First-principles data

4H-SiC, point defect Zr_C, substitutional 2a site bonded to 4 Si, mean bond length at the site 1.89 Å, atoms exchanged with the pure elemental phases by rev-vdW-DF2 with HSE06 band edges (remark: not converged with the cell's size; not checked against measurements) -> formation energy with Fermi level in mid gap 8.42 eV, most stable charge with Fermi level in mid gap 2 e
zinc-blende GeSi (space group F-43m), Sr on Ge's site, with the pure elements as reservoirs by rev-vdW-DF2 with HSE06 band edges (remark: not converged with the cell's size; not checked against measurements) -> formation energy with Fermi level in mid gap 2.58 eV, most stable charge with Fermi level in mid gap -1 e
cubic Y2O3 (space group Ia-3), As on Y's site, on the 8a site with 6 O neighbours at a mean 2.28 Å, with the pure elements as reservoirs by HSE06 (remark: a hybrid suits this metal reservoir poorly; not checked against measurements) -> formation energy with Fermi level in mid gap 7.51 eV, most stable charge with Fermi level in mid gap 0.00 e, formation energy with Fermi level at valence band top (charge +2) 2.60 eV, formation energy with Fermi level at valence band top (charge 0) 7.51 eV, formation energy with Fermi level at valence band top (charge -2) 16.39 eV
ZnTe (space group F-43m), Si on Zn's site, with the pure elements as reservoirs by r2SCAN+rVV10 with HSE06 band edges (remark: not checked against measurements) -> formation energy with Fermi level in mid gap 2.78 eV, most stable charge with Fermi level in mid gap 0.00 e
2H-WS₂ (space group P6₃/mmc, no. 194), point defect Taᵢ, atoms exchanged with reservoirs of the pure elements by rev-vdW-DF2 with HSE06 band edges (remark: a lower state may be missing; not checked against measurements) -> formation energy with Fermi level in mid gap 4.77 eV, most stable charge with Fermi level in mid gap 2 e
orthorhombic HfO₂ (space group Pca2₁, no. 29), point defect C_Hf, atoms exchanged with reservoirs of the pure elements by r2SCAN with HSE06 band edges (remark: not checked against measurements) -> formation energy with Fermi level in mid gap 9.53 eV, most stable charge with Fermi level in mid gap 0.00 e
zinc-blende CdS (space group F-43m), interstitial Zn, with the pure elements as reservoirs by r2SCAN with HSE06 band edges (remark: a lower state may be missing; not checked against measurements) -> formation energy with Fermi level in mid gap 0.00 eV, most stable charge with Fermi level in mid gap 2 e
rhombohedral InSe, point defect Mgᵢ, atoms exchanged with reservoirs of the pure elements by r2SCAN+rVV10 with HSE06 band edges (remark: a lower state may be missing; not checked against measurements) -> formation energy with Fermi level in mid gap -0.67 eV, most stable charge with Fermi level in mid gap 2 e